First-principles data

## Li2YSbTe4 in P2/m
HSE06 results
calculated band gap: 1.29 eV

## BiMoN3 in Pmc21
PBEsol results
shear modulus (Hill average): 48.03 GPa
Young's modulus (Hill average): 122.9 GPa
Poisson's ratio (Hill average): 0.279
longitudinal speed of sound in a polycrystal: 4.354 km/s
transverse speed of sound in a polycrystal: 2.410 km/s

## Sc3FeO in Pm-3m
HSE12 results
calculated band gap: 0.00 eV

## La4Ag3Zn in P4/mmm
PET-OMAD-S (machine-learned potential) results
bulk modulus: 52 GPa

## NiCuAl in Imma, constrained to the TiCuAl lattice
EAM (force field) results
remark: without LO-TO splitting
highest zone-center phonon frequency: 423 cm⁻¹

## CaPdH2 in R-3m
r2SCAN results
remark: without LO-TO splitting
highest zone-center phonon frequency: 1887 cm⁻¹

## ThTeF2 in Pmmn
HSE06 results
density: 8.530 g/cm³
mean distance to the nearest neighbour: 2.653 Å
lattice constant a: 4.192 Å
lattice constant b: 5.787 Å
lattice constant c: 6.383 Å
mean distance from the Te site to its 16 nearest neighbours: 3.439 Å

## BaH2CdO2Cl2 in P3m1
r2SCAN results
remark: without LO-TO splitting
highest zone-center phonon frequency: 3756 cm⁻¹